With DD-RSH-CAM, we obtain for Rb₂AcBiS₄ [P2/m] (at 4 GPa) a calculated min. direct gap of 3.421 eV. Calculations on Y₂ScCu₃O₆ [C2/m] with r2SCAN meta-GGA (remark: without LO-TO splitting) yield a top zone-centre optical mode of 687 cm-1.